Computed values

According to r²SCAN+rVV10, iron trigallide (111) (P42/mnm) on top of antimony telluride (0001) (R-3m) has an interfacial work of separation of 0.889 J m⁻², a d_min (film–substrate) of 2.56 angstrom and an interfacial dipole of -0.119 eV. According to r²SCAN+rVV10, titanium diantimonide (112) (I4/mcm) on top of zinc fluoride (101) (P42/mnm) (remark: this method failed a lab check: work of separation) has an interfacial work of separation of 0.896 J m⁻². At the r²SCAN+rVV10 level, Hf5Al3N(10-11) (P63/mcm) on top of gold(110) (Fm-3m), lattice match 3 shows an interfacial work of separation of 3.80 J m⁻², a d_min (film–substrate) of 2.50 angstrom and a contact potential difference Φ(Hf5Al3N) − Φ(Au) of -1.10 eV. According to r²SCAN+rVV10, niobium arsenide (101) (I41md) on top of silicon diselenide (010) (Ibam) (remark: this method failed a lab check: work of separation) has an interfacial work of separation of 1.03 J m⁻². At the r²SCAN+rVV10 level, platinum(100) (Fm-3m) on top of magnesium ditelluride (100) (Pa-3) (remark: this method failed a lab check: work of separation) shows an interfacial work of separation of 2.22 J m⁻². At the r²SCAN+rVV10 level, Im-3m Mo(110) on P-3m1 CaMg2Sb2(0001), fit 2 (remark: this method failed a lab check: work of separation) shows an interfacial work of separation of 1.84 J m⁻². According to r²SCAN+rVV10, thallium antimony telluride (0001) (R-3m) on top of magnesium selenide (100) (Fm-3m) has an interfacial work of separation of 0.268 J m⁻², a d_min (film–substrate) of 3.02 angstrom and an interfacial dipole of -0.357 eV. According to r²SCAN+rVV10, carbon(0001) (P63/mmc) on top of barium metasilicate (001) (P212121) (remark: this method failed a lab check: work of separation) has an interfacial work of separation of 0.352 J m⁻². At the r²SCAN+rVV10 level, Fddd TiSi2(010) on P-3m1 La2O2Se(0001), fit 3 (remark: this method failed a lab check: work of separation) shows an interfacial work of separation of 1.26 J m⁻². According to r²SCAN+rVV10, Pm-3m BaMoO3(100) on Pm-3m KMgF3(100), fit 2 (remark: this method failed a lab check: work of separation) has an interfacial work of separation of 0.765 J m⁻². According to r²SCAN+rVV10, scandium monoselenide (100) (Fm-3m) on top of zinc gallate (100) (Fd-3m) (remark: this method failed a lab check: work of separation) has an interfacial work of separation of 2.10 J m⁻². According to r²SCAN+rVV10, strontium fluoride (111) (Fm-3m) on top of molybdenum ditelluride (0001) (P63/mmc) has an interfacial work of separation of 0.255 J m⁻², a d_min (film–substrate) of 3.16 angstrom and an interfacial dipole of -0.159 eV.